First-principles data

GGA-PBEsol predicts that a substitutional Sn impurity at the Zr site (site 4 of 4) in monoclinic Zr4VCN4 (Cm) (substituted fraction x = 1/12) has a substitution energy of 6.28 eV.
LDA predicts that a substitutional Hf impurity at the Ta site (site 1 of 3) in trigonal Ta3Nb2C2N3 (P3m1) (substituted fraction x = 1/12) (remark: doubtful: it includes the strain energy of another functional's geometry) has a substitution energy of 0.12 eV.
GGA-PBEsol gives a substitutional Al impurity at the Si site (site 10 of 10) in monoclinic SnSi10C (Pm) (substituted fraction x = 1/40) a substitution energy of 0.89 eV.
MACE-MPA-0 (machine-learned potential) predicts that a substitutional Ru impurity at the Co site (9-fold site) in trigonal HfCoAl (P31m) (substituted fraction x = 1/9) has a substitution energy of -0.13 eV.
r2SCAN+SOC gives a substitutional Hf impurity at the Ti site in tetragonal Ti2NbAl9 (I4/mmm) (substituted fraction x = 1/8) (remark: doubtful: it includes the strain energy of another functional's geometry) a substitution energy of 0.12 eV.
r²SCAN gives a substitutional Mo impurity at the Mg site in tetragonal MgC2 (P42/mnm) (substituted fraction x = 1/16) a substitution energy of 2.17 eV.
vdW-DF2 gives a substitutional Ag impurity at the Mg site in triclinic Ba2MgAl2As4 (P-1) (substituted fraction x = 1/4) (remark: doubtful: it includes the strain energy of another functional's geometry) a substitution energy of 1.51 eV.
r²SCAN gives a substitutional Zn impurity at the Ga site in monoclinic AgCd2GaS2Se2 (Pm) (substituted fraction x = 1/4) a substitution energy of -0.18 eV.
PET-OMat-S (machine-learned potential) gives a substitutional Ti impurity at the vanadium site (8-fold site) in tetragonal V3Ag2 (I4/mmm) (substituted fraction x = 1/15) a substitution energy of 0.28 eV.
SevenNet-l3i5 (machine-learned potential) gives a substitutional Zn impurity at the Ga site (site 4 of 5) in monoclinic InGa5P4As2 (Cm) (substituted fraction x = 1/15) a substitution energy of 0.36 eV.
HSE06 predicts that a substitutional O impurity at the N site (next to 3 Sc and 3 Zr) in rhombohedral Sc3Zr5N8 (R-3m) (substituted fraction x = 1/16) has a substitution energy of -1.66 eV.
PET-MAD-S 1.6 (machine-learned potential) gives a substitutional Ta impurity at the Nb site in tetragonal Ti4Nb4Rh (I4/mmm) (substituted fraction x = 1/12) a substitution energy of 0.07 eV.
SevenNet-l3i5+D3(BJ) (machine-learned potential) gives a substitutional Bi impurity at the Sb site (site 1 of 3) in trigonal In5GaP3Sb3 (P3m1) (substituted fraction x = 1/9) a substitution energy of 0.55 eV.
LDA predicts that a substitutional Ti impurity at the Ta site in cubic TaNi3 (Pm-3n) (substituted fraction x = 1/8) (remark: doubtful: it includes the strain energy of another functional's geometry) has a substitution energy of -0.08 eV.
GGA-PBEsol gives a substitutional In impurity at the vanadium site in D022 VPt3 (substituted fraction x = 1/9) a substitution energy of 0.73 eV.
r²SCAN gives Sn substituting for In in MnCo2InN (P2/m) (1 in 6) (remark: not the ground state) a substitution energy of 0.37 eV.
r2SCAN+D3(BJ) predicts that a substitutional S impurity at the O site (next to 2 Al and 2 Mg) in CaTi2O4-type MgAl2O4 (substituted fraction x = 1/40) has a substitution energy of 6.14 eV.
optPBE-vdW gives a substitutional Br impurity at the Te site (site 3 of 3) in trigonal TiPt2Se3Te3 (P3m1) (substituted fraction x = 1/12) (remark: doubtful: it includes the strain energy of another functional's geometry) a substitution energy of 0.00 eV.
GGA-PBEsol gives Au substituting for Ru in RuIr2Cu2Al4 (C2) (1 in 4) a substitution energy of 0.06 eV.
r2SCAN+rVV10 predicts that a substitutional Pt impurity at the Li site (next to 1 As, 3 Li and 2 Sb) in orthorhombic Cs2Li4AsSb (Pmm2) (substituted fraction x = 1/16) has a substitution energy of 1.15 eV.
r²SCAN gives a substitutional Hf impurity at the Zr site (3-fold site) in Zr3AlC2 MAX phase (P63/mmc) (substituted fraction x = 1/24) a substitution energy of -0.06 eV.
PET-OMat-S (machine-learned potential) predicts that a substitutional Sb impurity at the Si site (site 1 of 3) in trigonal TiCo6Si6 (P-31m) (substituted fraction x = 1/18) has a substitution energy of 2.28 eV.
r²SCAN gives a substitutional Pd impurity at the Ta site in cubic TaCo2 (Fd-3m) (substituted fraction x = 1/8) (remark: doubtful: it includes the strain energy of another functional's geometry) a substitution energy of -0.44 eV.
GGA-PBEsol gives a substitutional Nb impurity at the Ti site in hexagonal Zr3Ti2Sb3 (P63/mcm) (substituted fraction x = 1/8) a substitution energy of 0.52 eV.
r2SCAN+D3(BJ)-ATM gives a substitutional Al impurity at the Zn site in monoclinic La2ZnPtO6 (C2/m) (substituted fraction x = 1/4) a substitution energy of -2.84 eV.
PET-OMAD-S (machine-learned potential) gives Rb substituting for Cs (next to 2 Cs and 8 I) in Cs3LaI6 (P42/m) (1 in 12) a substitution energy of 0.18 eV.
r²SCAN predicts that a substitutional P impurity at the N site in tetragonal Sc2TiSnN (P4/mmm) (substituted fraction x = 1/6) has a substitution energy of 2.36 eV.
LDA gives a substitutional Cr impurity at the Mn site in cubic MnAl12 (Im-3) (substituted fraction x = 1/4) (remark: doubtful: it includes the strain energy of another functional's geometry) a substitution energy of 0.40 eV.
OFR2 gives a substitutional Ga impurity at the Al site in cubic Ti3Al (Pm-3n) (substituted fraction x = 1/8) (remark: doubtful: it includes the strain energy of another functional's geometry) a substitution energy of -0.42 eV.
PET-OMat-S (machine-learned potential) gives a substitutional W impurity at the Ta site (site 1 of 2) in 4Hc-TaSe2 (substituted fraction x = 1/12) (remark: doubtful: it includes the strain energy of another functional's geometry) a substitution energy of 0.89 eV.
HSE06+D3(BJ) predicts that a substitutional Zn impurity at the Sb site (5-fold site) in stibnite Sb2S3 (substituted fraction x = 1/16) (remark: doubtful: it includes the strain energy of another functional's geometry) has a substitution energy of 0.52 eV.
PET-OMat-S (machine-learned potential) gives a substitutional Ti impurity at the Zr site (site 1 of 3) in trigonal HfZr3Sn2N2 (P3m1) (substituted fraction x = 1/12) a substitution energy of 0.29 eV.